{"compound": "SrYZn₂Ga₂", "space_group": "#12", "system": "Ta atom occupying a Sr lattice site, site fraction 1/4", "method": "DFT-PBEsol", "substitution energy [eV]": 3.0}
{"compound": "Sc₄SbTeS₂", "space_group": "#10", "method": "DFT-PBEsol", "transverse speed of sound in a polycrystal [km/s]": 3.248, "elastic Debye temperature [K]": 392.8}